Calculated properties

According to DFT (PBEsol), cristobalite-type boron orthophosphate (I-4, tetragonal) (P = 4 GPa) has a C33 of 182.1 GPa, a C44 of 72.80 GPa, a Hill-averaged Poisson ratio of 0.160, a polycrystalline longitudinal elastic wave velocity v_l of 7.271 km/s, a transverse acoustic velocity v_T in polycrystalline form of 4.627 km/s and a Debye temperature Θ_D from the average sound velocity of 704.0 K.
At the DFT (PBEsol) level, wurtzite copper monoiodide (P63mc, hexagonal) shows a C33 of 87.31 GPa, a C44 of 13.71 GPa, a Hill-averaged Poisson ratio of 0.348, a polycrystalline longitudinal elastic wave velocity v_l of 3.437 km/s, a transverse acoustic velocity v_T in polycrystalline form of 1.660 km/s and a Debye temperature Θ_D from the average sound velocity of 186.9 K. When CuI (zincblende, F-43m) is measured, the longitudinal speed of sound is 2.797 km/s (single crystal, 300 K, Hill average of single-crystal constants, ultrasonic pulse) and the Debye temperature is 181 K.
At the DFT (PBEsol) level, Ta2VWC2 (P3m1) shows a C33 of 495.8 GPa, a C44 of 116.9 GPa, a Drude plasma energy ħω_p averaged over directions of 4.386 eV, a basal-plane Drude plasma energy ħω_p of 4.280 eV, a bare c-axis plasma frequency ω_p,c of 4.593 eV and a directionally averaged resistivity–mean free path product of 12.93 10⁻¹⁶ Ω m².
According to DFT (PBEsol), rhombohedral ScInN2 (R3m, rhombohedral) has a C33 of 228.1 GPa, a C44 of 35.08 GPa, a Hill-averaged Poisson ratio of 0.354, a polycrystalline longitudinal elastic wave velocity v_l of 6.208 km/s, a transverse acoustic velocity v_T in polycrystalline form of 2.953 km/s and a Debye temperature Θ_D from the average sound velocity of 402.7 K.